Calculated properties

formula & system & method & remark & result \\
\hline
clean (110) surface of tungsten & surface W atom (bonded to 10 W, and to F and Mo of the adsorbate; level with the adsorbate-free surface's top heavy atom; one of 2 alike) beside the adsorbed product of the step MoF6 → MoF5* + F*, surface concentration Γ = 0.88 nm⁻² & r²SCAN ΔSCF on r²SCAN+rVV10 geometries & its lab check passed, but had no case like this; the product may have lower forms & core-level W 4f7/2 binding energy (from the Fermi level, calibrated to one measured line) 31.32 eV; core-level W 4f7/2 binding-energy shift (relative to the substrate's own line) -0.07 eV; initial-state part of the W 4f7/2 shift (relative to the substrate's own line) 0.03 eV; final-state (screening) part of the W 4f7/2 shift (relative to the substrate's own line) -0.10 eV \\
clean (-111) face of HfO$_{2}$ in the monoclinic phase & W atom (in F5W; bonded to 5 F, and to 2 O of the surface) of reacted WF6 (split into F5W (on Hf and O) and F (on Hf)), surface concentration Γ = 0.76 nm⁻² & HSE06 ΔSCF on r²SCAN+rVV10 geometries & its lab check passed, but had no case like this; its calibration, in a metal, may not carry over; other products may be lower; less sure, as electrons probably drifted into a level that the hole pulls down; functionals disagree widely; less sure for a transition metal in a compound & core-level W 4f7/2 binding energy (from the vacuum level of the adsorbate-free surface, calibrated to one measured line) 42.46 eV \\
bare Si(100), with buckled dimers (p(2×2)) & W atom (in Cl2OW; bonded to O and 2 Cl, and to Si of the surface) of reacted WOCl4 (split into Cl2OW (on Si) and 2 × Cl (on Si)), coverage 0.85 per nm² & r²SCAN ΔSCF on r²SCAN+rVV10 geometries & its lab check passed, but had no case like this; its calibration, in a metal, may not carry over; other products may be lower; less sure, as electrons probably drifted into a level that the hole pulls down; less sure for a transition metal in a compound & core-level W 4f7/2 binding energy (from the vacuum level of the adsorbate-free surface, calibrated to one measured line) 37.82 eV \\
orthorhombic Hf0.5Zr0.5O2 between W(001) electrodes with 6.0 more O per nm² & W atom (bonded to 2 O at 2.04 to 2.07 Å and 6 W at 2.64 to 3.12 Å; in the electrode's outer plane that the polarization points towards) in a stack & PBEsol ΔSCF on r²SCAN geometries & atoms' shifts narrowly missed their lab check; one small model of the interface; the stack has a lower, rebuilt form & core-level W 4f7/2 binding energy (from the Fermi level, calibrated to one measured line) 31.39 eV; core-level W 4f binding-energy shift (relative to the mean line inside the electrode) 0.34 eV; initial-state part of the W 4f shift (relative to the mean line inside the electrode) 0.45 eV; final-state (screening) part of the W 4f shift (relative to the mean line inside the electrode) -0.11 eV \\
amorphous Al$_{2}$O$_{3}$ sandwiched between W(110) electrodes with 6.2 additional O atoms/nm² & W atom (bonded to 1 O at 2.06 Å and 10 W at 2.69 to 3.25 Å; bonded to the added O; 4.4 Å into the electrode from the electrode's outer plane) at interstitial O (3.3 Å into the electrode from the electrode's outer plane) in a stack & LAK ΔSCF on r²SCAN geometries & atoms' shifts narrowly missed their lab check; one small model of the interface; the stack has a lower, rebuilt form & core-level W 4f7/2 binding energy (from the Fermi level, calibrated to one measured line) 31.40 eV; core-level W 4f binding-energy shift (relative to the mean line inside the electrode without the defect) 0.21 eV \\
clean RuAl(110) & W atom (bonded to 6 C, and to 2 Al of the surface) of intact adsorbed W(CO)6, surface concentration Γ = 1.00 nm⁻² & r²SCAN ΔSCF on r²SCAN+rVV10 geometries & its lab check passed, but had no case like this; its calibration, in a metal, may not carry over; at best metastable, as a reacted form is lower; less sure for a transition metal in a compound & core-level W 4f7/2 binding energy (from the Fermi level, calibrated to one measured line) 31.15 eV \\
monoclinic HfO2(010) between W(110) electrodes & W atom (bonded to 2 O at 2.08 to 2.22 Å and 8 W at 2.67 to 3.26 Å; in the electrode's outer plane) in a stack & PBEsol ΔSCF on r²SCAN geometries & atoms' shifts narrowly missed their lab check; one small model of the interface & core-level W 4f7/2 binding energy (from the Fermi level, calibrated to one measured line) 31.26 eV; core-level W 4f binding-energy shift (relative to the mean line inside the electrode) 0.17 eV; initial-state part of the W 4f shift (relative to the mean line inside the electrode) 0.28 eV; final-state (screening) part of the W 4f shift (relative to the mean line inside the electrode) -0.11 eV \\
gaseous bis(cyclopentadienyl)dihydridotungsten (WCp2H2) & W atom (bonded to 2 H and 10 C), isolated molecule & r²SCAN ΔSCF on r²SCAN+rVV10 geometries & its lab check passed, but lacked some of these elements; its calibration, in a metal, may not carry over; less sure for a transition metal in a compound & core-level W 4f7/2 binding energy (from the vacuum level, calibrated to one measured line) 37.09 eV \\